Simulation summary

rev-vdW-DF2 run on single Ru-for-Si substitution 3.8 Å under the mixed Co–Si termination of CoSi2(110) finished: vertical position of Ru above the clean surface's outermost atoms = -3.79 Å, shift of Ru from its lattice site = 0.01 Å, r(Ru–nearest Co) = 2.29 Å, r(Ru–nearest Si) = 2.67 Å, Bader charge on Ru = -0.12 e, max. host atom displacement = 0.09 Å